Q: What does HSE06 on r²SCAN geometries give for a Zn atom (neighbours O at 1.92 and 2.00 Å; nearest metal Zn at 2.74 Å; 1.84 Å from the defect) with the most spin in its sphere at an O vacancy (charge +1; the missing O was bonded to 1 Ga and 2 Zn; nearest metals Zn at 1.8 Å, Zn at 2.6 Å, Ga at 3.5 Å, Zn at 3.6 Å and Zn at 3.6 Å) in amorphous InGaZnO4 (remark: a learned potential made the glass; it may ionize in a larger cell; this form is never the stable one in HSE06)?
A: The s-projected atomic spin population (PAW sphere) is 0.167 electrons, the p-projected spin density integrated over the atomic PAW sphere is 0.063 electrons and the d-projected spin population within the atomic PAW sphere is 0.001 electrons.